Calculated properties

PBEsol + dilute-defect thermodynamics gives a native Ni interstitial in dinickel silicide in Pnma (near-⟨010⟩ Ni-Ni split interstitial on the Ni site) (remark: not checked against measurements) an E<sub>f</sub>^eff (300 °C, stoichiometric) of 3.42 eV, an apparent defect formation energy at 300 °C, 0.2 at.% excess Ni of 3.12 eV and an apparent defect formation energy at 300 °C, 0.2 at.% excess Si of 4.22 eV.

PBE0-D3(BJ)//ωB97X-D3(BJ) predicts that the gas-phase dissociative ionization e⁻ + NbCl5(OH2) → NbCl4(OH2) + Cl⁺ + 2 e⁻ (remark: not checked against measurements) has a reaction threshold energy from thermochemistry at 0 K of 15.84 eV.

PBEsol (partly with r2SCAN force constants) + T-matrix and Boltzmann transport predicts that a vacant Mg lattice site in periclase (magnesium monoxide) (q = -2, defect density 1×10²⁰ cm⁻³, RTA at 300 K, without phonon-carrier scattering) (remark: the same calculation in r2SCAN missed its lab check on dopants that give free carriers; the defect's scattering is probably a little low; the change in the bonds probably reaches beyond the atoms calculated; a lower structure may have been missed; this charge state may not be the stable one) has a frequency at which the cumulative κ<sub>L</sub> reaches 50% of its total of 5.6 THz and a phonon mean free path Λ corresponding to a normalized cumulative thermal conductivity of 50% of 30 nm.

rev-vdW-DF2 predicts that the band of the rock of GeH3 bonded to Si (mixed with the motion of the slab's own bonds; 2 modes per cell) at the reacting site after the step GeH4(g) → GeH3* + H* (at the two atoms of one dimer (bare Si and bare Si)) on clean Si0.75Ge0.25(001)-2×1 (lateral cell size 2.4 nm²) (remark: not checked against measurements; the product may have lower forms) has an integrated IR absorption intensity per cell, polarised along the surface normal of 1.4 km/mol.

r2SCAN + T-matrix and Boltzmann transport predicts that a F interstitial defect in germanium-I (1×10²⁰ cm⁻³ of defects in the -1 charge state, neglecting phonon-carrier scattering) (remark: this method missed its lab check on dopants that give free carriers) has an average phonon-defect scattering rate at 0.5 THz of 0.0061 ns⁻¹, an average phonon-defect scattering rate at 1 THz of 0.12 ns⁻¹, an average phonon-defect scattering rate at 1.5 THz of 1.5 ns⁻¹, an average phonon-defect scattering rate at 2 THz of 53 ns⁻¹, an average phonon-defect scattering rate at 3 THz of 26 ns⁻¹ and an average phonon-defect scattering rate at 4 THz of 6.8 ns⁻¹.

RPBE on PBEsol geometries gives rhodium interstitial at the 60-degree dislocation with a 1/2⟨110⟩ Burgers vector in elemental rhodium in Fm-3m (b = 1/2⟨110⟩, ξ ∥ ⟨110⟩, (111) glide plane, defect repeated periodically every 8.0 Å along the line) (remark: the same calculation in r2SCAN missed its lab check in other metals; may not be converged with the cell's size) a segregation energy to the dislocation, sign chosen so that positive means attraction of 3.86 eV.

B2GP-PLYP-D3(BJ)//ωB97X-D3(BJ) predicts that the gas-phase ion-pair formation e⁻ + ZnCl(OPh) → ZnCl⁻ + OPh⁺ + e⁻ (remark: not checked against measurements) has a reaction threshold energy from thermochemistry at 0 K of 9.38 eV.

HSE06 (relaxed in HSE06) + transition-state theory with r2SCAN prefactors predicts that H interstitial in amorphous In-Ga-Zn-O (In:Ga:Zn = 1:2:1) (171-atom supercell, sample 4) (remark: a learned potential made the glass; the activation energy is too high, to judge by measurements) has a common logarithm of the defect's diffusion coefficient in cm² s⁻¹, charge state +1, 100 °C of -20.3, a common logarithm of the defect's diffusion coefficient in cm² s⁻¹, charge state +1, 200 °C of -16.3, a common logarithm of the defect's diffusion coefficient in cm² s⁻¹, charge state +1, 300 °C of -13.8 and a common logarithm of the defect's diffusion coefficient in cm² s⁻¹, charge state +1, 400 °C of -12.0.

r2SCAN-D4//ωB97X-D3(BJ) gives the reaction CoClBr<sub>2</sub>(g) → CoClBr(g) + Br(g) (remark: not checked against measurements) a BDE(0 K) of 2.06 eV.

rev-vdW-DF2 gives an adlayer of BH on Co(0001) (0.85 nm² cell) a Φ(θ = 21.2 nm⁻²) of 4.91 eV, a layer-averaged Bader charge of the adsorbates at a surface density of 21.2 nm⁻² of 0.07 e, a Φ(θ = 23.5 nm⁻²) of 4.56 eV and a layer-averaged Bader charge of the adsorbates at a surface density of 23.5 nm⁻² of 0.01 e.

RPBE at r2SCAN's lattice gives the O–O complex (O<sub>i</sub>–O<sub>i</sub>) in β-trisilicon tetranitride (C1-symmetric defect with net charge -1) a smallest bond length r(O–Si) at the defect centre of 1.608 Å, a mean bond length d_O–Si over 2 bonds of the defect O whose shortest bond to Si is the longer of the two of 1.681 Å and a N-N bond distance at the defect site of 1.373 Å.

RPBE//r2SCAN+rVV10 predicts that the reaction GeH4(g) + Cl* → GeH3* + HCl(g) (exchange with a surface group; the two bonds swap partners) at a surface Ge atom next to Si on Cl-covered Si(001)-2×1 (2.36 nm² slab cell) (remark: not checked against measurements) has a transition-state energy relative to the adsorbed state of 2.16 eV, a relative energy of the transition state (zero = separated reactants) of 2.25 eV and a ΔE‡_rev (adsorbed products) of 1.11 eV.

r2SCAN+rVV10//rev-vdW-DF2 gives the reaction Cu(hfac)(vtms)* → Cu(vtms)* + hfac* on Al-terminated θ-CuAl2(001) (hfac: hexafluoroacetylacetonate, vtms: vinyltrimethylsilane, SiC5H12) (remark: this method puts whole depositions too far uphill; the surface itself rearranges) a reaction energy at infinite separation of the adsorbed species of -1.00 eV.

r2SCAN+rVV10//rev-vdW-DF2 gives the reaction HCOO* → CO2* + H* on Cu(111) (remark: the same calculation in rev-vdW-DF2 missed its lab check) an E<sub>TS</sub> − E<sub>IS</sub>, with the adsorbed reactant as initial state of 1.17 eV.

HSE06 hybrid DFT predicts that a Si atom (bonded to 4 O at 1.59 to 1.65 Å; 1.9 Å into the amorphous SiO2 from the interface) in a stack of amorphous SiO<sub>2</sub> capped with amorphous Al<sub>2</sub>O<sub>3</sub> (remark: one small model of the interface) has a ground-state intrinsic atomic orbital (IAO) charge on the silicon atom of 1.82 e.

r2SCAN + a Boltzmann size-effect model predicts that GaRhLi<sub>2</sub> in F-43m ((110)-oriented single crystal, current in the (110) plane at 90° to [1-10], completely diffuse boundary scattering at the surfaces) (remark: not checked against measurements; its bulk resistivity comes from a calculation that missed its lab check) has an electrical resistivity at T = 295 K for a square cross-section interconnect line with 5 nm width of 30.7 micro-ohm cm, an electrical resistivity at T = 295 K for a square cross-section interconnect line with 10 nm width of 19.3 micro-ohm cm and an electrical resistivity at T = 295 K for a square cross-section interconnect line with 20 nm width of 13.4 micro-ohm cm.

rev-vdW-DF2 gives CrB-type niobium monoboride in Cmcm (remark: not checked against measurements) a formation enthalpy of -0.80 eV per atom.

rev-vdW-DF2 predicts that the reaction Ni(CH2CHCH2)Cp(g) + SiH3CH3(g) → NiSi(s) + CpH(g) + CH3CHCH2(g) + 1/2 H2(g) + CH3(g) (remark: this method missed its lab check, putting depositions too far uphill) has a reaction energy from total electronic energies of 0.03 eV, a reaction free energy at 200 °C with each gas at 1 bar of -1.01 eV, a reaction free energy at 300 °C with each gas at 1 bar of -1.22 eV and a reaction free energy at 400 °C with each gas at 1 bar of -1.43 eV.

r2SCAN+rVV10 + transition-state theory with a kT/h prefactor predicts that O vacancy in the vicinity of the a-InGa<sub>3</sub>Zn<sub>2</sub>O<sub>8</sub>/a-HfO<sub>2</sub> interface (0.7 Å into the amorphous InGa3Zn2O8 from interface 1, total charge 0, reaction: the O vacancy + H2 → 2 H on its cations) (remark: one path at one site in one model; an end point may not be fully relaxed; more than one step, with one saddle converged; the products have a lower arrangement; not checked against measurements) has a log10 of the ZPE-corrected reverse rate constant in s⁻¹ at 125 °C of 9.3 and a log10 of the ZPE-corrected reverse rate constant in s⁻¹ at 400 °C of 11.0.

transition-state theory on optB88-vdW//r2SCAN+rVV10 predicts that W(CO)6 adsorbed on a full inhibitor layer of (dimethylamino)trimethylsilane (bound by SiMe3(NMe2) + H* → SiC3H9* + C2H7N; 2.7 per nm²) on OH-terminated amorphous Al<sub>2</sub>O<sub>3</sub> (7.2 OH nm⁻²) (1.11 nm² supercell, gas pressure 10 Pa) (remark: not checked against measurements; one patch of a glass that a learned potential made; the slab has a lower form; with estimated vibrations) has a log10(θ) at adsorption-desorption equilibrium for the intact molecule, 250 °C, reactions ignored of -5.5.

DD-r2SCAN + one-dimensional multiphonon theory with HSE06 coupling gives the F–vacancy complex (F<sub>C</sub>–V<sub>Si</sub>) in 4H-carborundum (on the hexagonal site of C and the quasi-cubic site of Si, magnetic moment 0 μB at charge -1 and 1 μB at charge -2, metastable configuration at charge -2) (remark: a lower electronic state was found; from an extrapolated curve; such values missed their lab check badly, and real capture can be far faster) a σ<sub>n</sub>(T = 300 K) for direct multiphonon capture of an electron at a defect of charge -1 of 4.4e-17 cm².

r2SCAN+rVV10 gives the etch step *Ru + *F → RuF(g) (the Ru is an adatom, and takes F from the terrace) on (0001) surface of ruthenium carrying 1.0 F per nm² on the terrace (lateral cell area of 1.01 nm²) (remark: not checked against measurements; the saddle may be that of another motion) an activation energy barrier of 0.20 eV and a barrier for the reverse step, starting from the adsorbed products of 0.08 eV.

PBEsol on HSE06 geometries gives the H–H complex (H<sub>i</sub>–H<sub>i</sub>) in hafnium(IV) silicate in I4<sub>1</sub>/amd (charge -1, spin 1/2, about C2 symmetry, nucleus: Hf with 8 O at 2.11 to 2.31 Å, 3.1 Å from the atom with the most spin, mean of 2 alike) (remark: this charge is never the stable one) a Voronoi atomic spin population ρ of 0.004 electrons.

r2SCAN+rVV10 gives Si(nPr)Cl3 adsorbed on amorphous SiO2 with 4.1 OH per nm² (adsorbed without dissociation, 0.69/nm²) (remark: this method missed its lab check; one small patch, and a learned potential made the glass; the surface is metastable, as it has a lower form) an adsorption energy (negative if bound) of -0.83 eV.

HSE06//r2SCAN+rVV10 gives the removal of one surface atom as H2O(g) on pristine monoclinic ZrO<sub>2</sub>(-111) slab after adding 10.5 HBr per nm² as adsorbate (lateral cell area of 1.33 nm²) (remark: not checked against measurements; a rebuilt layer, which a real surface needn't reach; an upper bound) an energy of removal at the most favourable site found, using surface ligands where any are needed of 0.71 eV.

RPBE on rescaled r2SCAN geometries predicts that vacancy-trapped fluorine in platinum in Fm-3m (vacancies in thermal equilibrium, F<sub>2</sub> partial pressure of 1 bar, neglecting compound formation) (remark: not checked against measurements; run without spin, though r2SCAN would give the crystal moments) has a log₁₀ c<sub>eq</sub> (dissolved F atoms per host atom, T = 100 °C) of -12.5, a log₁₀ c<sub>eq</sub> (dissolved F atoms per host atom, T = 400 °C) of -8.4 and a log₁₀ c<sub>eq</sub> (dissolved F atoms per host atom, T = 800 °C) of -6.4.

HSE06 hybrid DFT predicts that Cd<sub>4</sub>Cu<sub>7</sub>As in Pnnm (r2SCAN-relaxed structure, c < a < b) has a ballistic-limit conductance per cross-sectional area, current crossing the (111) plane of 0.408 ×10¹⁵ S/m².

DFT (PBEsol) predicts that an anatase TiO<sub>2</sub> supercell of 16 formula units with 1 Ti replaced by Pb and 1 O vacancy (lowest arrangement found, stress-free, space group Pm, the ideal anatase cell's axes a ≤ b, single domain at 0 K and fixed strain) (remark: the same calculation in r2SCAN+rVV10 missed its lab check; a very soft mode makes the permittivity uncertain along one axis; functionals disagree over twofold along one direction; the cell is polar, so this may be a frozen ferroelectric's response) has an orientationally averaged static dielectric constant of 139, a static κ along the a axis of 51.0, a static relative permittivity along the b axis of 339 and a total (ionic + electronic) dielectric constant in the c direction of 28.1.

HSE06 on r2SCAN geometries gives an O atom (bonded to 3 Ga; 3.02 Å from the defect) at interstitial H (charge -1; as H on metal; nearest metals Zn at 1.7 Å, Ga at 1.7 Å, Zn at 3.1 Å, Ga at 3.2 Å and Zn at 3.2 Å) in amorphous GaZnO_x (Ga/Zn = 5/1) (remark: such values missed their lab check; a learned potential made the glass; usually not the lowest form at this charge; includes a lasting rearrangement of the glass) a ¹⁷O quadrupolar coupling constant C_Q of 6.52 MHz.

RPBE//rev-vdW-DF2 gives the reaction SiF* → F* + Si* on Si/Ti-terminated C54-TiSi2(131) (axes a < b < c) (remark: not checked against measurements) a reaction energy at infinite separation of the adsorbed species of -0.87 eV.

HSE06 on r2SCAN+rVV10 geometries gives tetragonal (P42/nmc) Hf0.5Zr0.5O2 with La on 6.25% of the cation sites and compensating vacancies on 1.56% of the O sites (clamped to the polar phase's (111) plane at +3% biaxial strain, in its own lowest orientation, one quasi-random Hf15Zr15La2O63 cell) (remark: the same calculation in r2SCAN+rVV10 missed its lab check; the tetragonal cell is distorted, and is tetragonal only on average) a film energy relative to the polar orthorhombic phase (Pca2_1) film of 8.1 meV per formula unit.

r2SCAN-D4//ωB97X-D3(BJ) predicts that the gas-phase dissociation α-terpinene → C10H15 (SMILES C[C](C)C1=CC=C(C)CC1) + H (parent molecule: 1-isopropyl-4-methyl-1,3-cyclohexadiene) (remark: not checked against measurements) has a BDE(0 K) of 2.93 eV.